| Formula | Space group | System | Method | Remark | Result | observed |
|---|---|---|---|---|---|---|
| CdZn4S5 | P3m1 | - | r²SCAN with spin–orbit coupling | - | undoped Seebeck coefficient at 900 K -694 μV K⁻¹ | - |
| In0.125Al0.625Ga0.25N/Al0.8125In0.1875N heterojunction, coherently strained to (0001)-oriented GaN | - | - | HSE06 with spin–orbit coupling | this method failed a lab check: barrier for holes | valence band offset of In0.125Al0.625Ga0.25N with respect to Al0.8125In0.1875N 0.148 eV | - |
| Y8Pd2Au | C2/m | 197Au Mössbauer spectrum | DFT (r2SCAN) | - | Au quadrupole splitting 0.65 mm/s; V_zz at the Au nucleus 5.35 ×10²¹ V/m²; Au-site field-gradient asymmetry parameter 0.99 | - |
| MnAl3 | Pnma | - | DFT (r2SCAN) | - | number of 3d electrons per manganese atom in filled states 5.8; occupied Mn 3d band centre relative to E_F -2.47 eV; number of 3p electrons per aluminum atom in filled states 2.2; occupied Al 3p band centre relative to E_F -4.21 eV | - |
| Co2RuIr | I-4m2 | - | r²SCAN with spin–orbit coupling | - | ruthenium orbital moment m_orb for S ∥ c 0.021 μ_B; iridium orbital moment m_orb for S ∥ c -0.012 μ_B; orbital magnetic moment of ruthenium with spins along the a axis 0.038 μ_B | - |
| MnTa2Se5 | Cmcm | - | r²SCAN with spin–orbit coupling | - | Mn orbital magnetic moment (spin quantization axis along b) 0.059 μ_B; Ta orbital magnetic moment (spin quantization axis along b) -0.055 μ_B; orbital magnetic moment of manganese with spins along the a axis 0.049 μ_B; orbital magnetic moment of tantalum with spins along the a axis -0.059 μ_B | - |
| TaVRuAl | F-43m | - | DFT (r2SCAN) | - | energy above the hull (EAH) 16 meV atom⁻¹ | - |
| Fe5RhPt4 | Pmmm | - | r²SCAN with spin–orbit coupling | - | MAE/V 0.25 MJ/m³; anisotropy energy E_ani 0.044 meV per magnetic atom | - |
| lithium iodide | Fm-3m | - | LAK | - | zone-center transverse-optic mode frequency ω_TO 71.7 1/cm | zone-centre TO phonon 144 cm⁻¹ (NaCl structure) |
| KHg2AuCl8 | P-1 | - | r²SCAN+rVV10 | - | V_zz at the Hg nucleus -56.5 ×10²¹ V/m²; Hg-site field-gradient asymmetry parameter 0.12 | - |
| caesium silver indium chloride double perovskite | - | cell and ions relaxed in r2SCAN+rVV10 | G0W0 and the Bethe-Salpeter equation, for the lowest exciton, which may be dark or indirect | - | computed optical band gap 3.05 eV | - |
| CrHfSe4 | P2/m | - | r²SCAN with spin–orbit coupling | - | MAE/V 0.28 MJ/m³; anisotropy energy E_ani 0.23 meV per magnetic atom | - |
| La2Zn2I | R-3m | - | r²SCAN+rVV10 | - | density of states at the Fermi level 0.30 per eV per atom; Sommerfeld parameter γ from the bare DOS at E_F 3.60 mJ/(mol K²) | - |
| Mn2FeO4 | C2/c | - | r²SCAN+U | - | volume per atom 11.2 Å^3/atom | - |
| V3Cr3Sn2 | R32 | - | DFT (r2SCAN) | - | Weiss temperature -3000 K | - |
| Sr5Co3F19 | Cc | - | r²SCAN+U | - | number of 3d electrons per cobalt atom in filled states 6.6; centroid of the occupied Co 3d PDOS (E_VBM = 0) -4.45 eV; number of 2p electrons per fluorine atom in filled states 5.7; centroid of the occupied F 2p PDOS (E_VBM = 0) -2.04 eV | - |
| AgCuAl2S4 | I-42m | - | GW (G0W0@r²SCAN) | - | computed E_g^dir 2.88 eV; computed SOC-corrected band gap 2.86 eV; computed min. direct gap (incl. SOC) 2.86 eV | - |
| W3MnB3 | Cmcm | - | r²SCAN with spin–orbit coupling | - | MAE/V 8.79 MJ/m³; anisotropy energy E_ani 4.0 meV per magnetic atom; μ₀H_K 75 T; magnetic hardness parameter 11.23; theoretical maximum energy product 17 kJ/m³ | - |
| SrNiTeO6 | P312 | hole transport | HSE06 with spin–orbit coupling | The holes are so heavy that they may hop rather than move in bands, which the calculation assumes | maximum power factor per unit relaxation time (PF/τ) at 300 K 14 ×10¹⁰ W/(m K² s); maximum power factor per unit relaxation time (PF/τ) at 600 K 19 ×10¹⁰ W/(m K² s); maximum power factor per unit relaxation time (PF/τ) at 900 K 19 ×10¹⁰ W/(m K² s) | - |
| EuNb2O6 | Pnma | - | r²SCAN+U | - | Néel transition temperature 1.6 K; T_ord (mean field) 6.6 K; Weiss temperature -5.8 K; magnon bandwidth W 0.50 meV; maximum magnon velocity v_max 0.24 km s⁻¹; lowest magnon propagation speed 0.02 km s⁻¹ | - |
| AgAuSe2 | C2/m | - | DFT (r2SCAN) | - | V_zz at the Au nucleus 19.4 ×10²¹ V/m²; Au-site field-gradient asymmetry parameter 0.41; size of the Au NMR quadrupolar coupling C_Q 256 MHz; highest-frequency Au NQR line 132 MHz | - |
| SrMg2FeH8 | P-3m1 | hole transport | HSE06 with spin–orbit coupling | The holes are so heavy that they may hop rather than move in bands, which the calculation assumes | Seebeck coefficient at 900 K and a carrier concentration of 1e+18 cm⁻³ 926 μV K⁻¹; Seebeck coefficient at 900 K and a carrier concentration of 1e+19 cm⁻³ 727 μV K⁻¹; Seebeck coefficient at 900 K and a carrier concentration of 1e+20 cm⁻³ 529 μV K⁻¹; Seebeck coefficient at 900 K and a carrier concentration of 1e+21 cm⁻³ 331 μV K⁻¹ | - |
| Y5HgSe4 | I4/m | - | r²SCAN+rVV10 | - | V_zz at the Hg nucleus 1.08 ×10²¹ V/m²; Hg-site field-gradient asymmetry parameter 0.00; size of the Hg NMR quadrupolar coupling C_Q 10.1 MHz; highest-frequency Hg NQR line 5.03 MHz | - |
| La8Au2In | C2/m | - | DFT (r2SCAN) | - | size of the In NMR quadrupolar coupling C_Q 15.5 MHz; highest-frequency In NQR line 2.56 MHz | - |